DFT results

LAK on r2SCAN geometries gives hexagonal SiC (4H, P6₃mc) with 1.3×10²¹ S atoms/cm³ occupying 2.78% of the Si positions (supercell with periodic neutral dopants, hexagonal site, 4 nearest-neighbour C, lattice vectors of the undoped host (r2SCAN), site symmetry m, scalar-relativistic (no SOC)) (remark: not checked against measurements; another form is close in energy, and other methods may prefer it) a theoretical mean S s-like gap-state energy above the VB edge of 2.95 eV, a theoretical S s gap-state band bottom, measured from the valence-band maximum of 2.53 eV, a theoretical upper edge of the S s impurity band in the gap, above the VBM of 3.21 eV, a S s gap-state filling of 0.0 % and a S share of the in-gap S s level of 30 %.